DFT results

Formula  Case  Theory  Remark  Result
loss of one Cl atom from adsorbed SiH2Cl to the Mo(111) surface, leaving SiH2* and Cl*  -  r²SCAN+rVV10//rev-vdW-DF2  the same calculation in rev-vdW-DF2 missed its lab check; no saddle was found on the path  peak energy of the proposed reaction pathway with respect to the adsorbed reactant 0.01 eV
Ru–ring bond cleavage in adsorbed Ru(cyclo[C(CH2CH3)CCHCHCH]) on Ru(10-15), giving Ru* and cyclo[C(CH2CH3)CCHCHCH]*  -  rev-vdW-DF2  this method missed its lab check; no saddle, and the path may rise further  peak energy of the proposed reaction pathway with respect to the adsorbed reactant 0.75 eV
the reaction Al(N(CH3)2)F2* → Al(N(CH3)2)F* + F* on Al/Co-terminated CoAl(110)  -  optB88-vdW//rev-vdW-DF2  the same calculation in rev-vdW-DF2 missed its lab check; no saddle was found on the path  peak energy of the proposed reaction pathway with respect to the adsorbed reactant 0.74 eV; energy of the highest point on the proposed path relative to the gas-phase reactant -1.57 eV
the reaction Al(CH3)BrCl* → Al(CH3)Br* + Cl* on Al-terminated Al3Ta(110)  -  optB88-vdW//rev-vdW-DF2  the same calculation in rev-vdW-DF2 missed its lab check; no saddle was found on the path; the top lies below the separated reactants or products  peak energy of the proposed reaction pathway with respect to the adsorbed reactant 0.38 eV; energy of the highest point on the proposed path relative to the gas-phase reactant -1.66 eV
MoF5* → MoF4* + F* on H-precovered, Si-terminated tetragonal MoSi2(112) (7.3 H/nm²)  1.24 nm² cell  r²SCAN+rVV10//rev-vdW-DF2  the same calculation in rev-vdW-DF2 missed its lab check on clean surfaces' barriers; the surface itself rearranges; the layer rearranges into a higher form than its reference, and a lower one may exist; no saddle, as the path falls straight to the products; further bonds break past the saddle  peak energy of the proposed reaction pathway with respect to the adsorbed reactant 0.42 eV
formation of Mo(HCl)NCl3* from Mo(NH)Cl4* on the Mo/N-terminated (001) surface of β-Mo2N  -  rev-vdW-DF2  this method missed its lab check; no saddle was found on the path; the top lies below the separated reactants or products  peak energy of the proposed reaction pathway with respect to the adsorbed reactant 1.26 eV
the reaction IrO(Cp)* → IrO* + (Cp)* on Ir(211)  -  optB88-vdW//rev-vdW-DF2  the same calculation in rev-vdW-DF2 missed its lab check; no saddle, as the path falls straight to the products; the top lies below the separated reactants or products  peak energy of the proposed reaction pathway with respect to the adsorbed reactant -0.05 eV